DFT results

formula  space group  theory  remark  magnetic moment [μB/atom]
Fe8Rh3Al  Pm  r2SCAN meta-GGA  -  2.05
silver(I) selenide (Ag$_{2}$Se)  No. 227  r2SCAN meta-GGA  -  0.00
thallium iron fluoride TlFe$_{2}$F$_{7}$  No. 46  r²SCAN+U  -  0.00
zirconium tantalum boride Zr$_{2}$Ta$_{2}$B$_{15}$  No. 187  r2SCAN meta-GGA  -  0.00
cadmium technetium telluride CdTc$_{2}$Te$_{3}$  No. 119  r²SCAN+rVV10  -  0.00
RbK₂As₇  Cc, #9  r2SCAN meta-GGA  -  0.00
terbium ruthenium sulfide Tb$_{2}$RuS$_{4}$  No. 55  r2SCAN meta-GGA  4f moments left out  0.00
Ba$_{2}$BiO$_{3}$I  No. 156  r²SCANh  -  0.00
Na2LiCuTe2  R3m  r2SCAN meta-GGA  -  0.00
molybdenum(VI) oxide (MoO$_{3}$)  No. 40  r²SCAN+rVV10  -  0.00
manganese titanium oxide Mn$_{2}$TiO$_{5}$  No. 36  r²SCAN+U  -  1.00
YSbF8  P2/m  DFT (PBE)  -  0.00